Computed values

| Formula | Functional | Remark | d_TS(ad–Ir), shortest, lowest-barrier hop [Å] | Height above the topmost atom of the clean surface at the saddle point of the lowest-barrier hop [Å] | Bader charge at the transition state for the most favourable hop [e] | Magnitude of the adatom's Hirshfeld magnetic moment (spin only) at the easiest hop's transition state [μ_B] |
|---|---|---|---|---|---|---|
| a single Ni adatom on Ir(111) under 1.5% of biaxial tension | r2SCAN+rVV10 | functionals disagree on its spin | 2.36 | 1.85 | 0.35 | 1.02 |